At the PBE level, Ti3Si3N8 [#174] shows a static dielectric constant of 12.4.
According to PBE, GeSi5N8 [Pm] has a static dielectric constant of 8.5.
According to PBEsol, ordered PbHf0.5Ti0.5O3 [#99] has a static dielectric constant of 155.7.
At the PBEsol level, Al3NO3 [#166] shows a static dielectric constant of 10.4.
According to PBEsol, CaCl2 [Fm-3m] (+2% biaxial strain in the (001) plane) has a static dielectric constant of 11.1. Measurements on unstrained CaCl2 (deformed rutile, Pnnm) find a static permittivity of 10.5.
At the PBE level, LaYO3 [P3m1] shows a static dielectric constant of 24.3. Measurements on LaYO3 (Pnma) find a static permittivity of 29 (film, La2O3 and Y2O3 combined 1:1).
According to PBEsol, CdSe [P63mc] (on the lattice of CdS) (remark: doubtful) has a static dielectric constant of 9.5. In the lab, unstrained CdSe (P63mc) shows a static permittivity of 10 (300 K).
According to PBE, CsBiF6 [#148] (biaxial ε_∥ = -0.5%, (0001) plane) has a static dielectric constant of 5.9.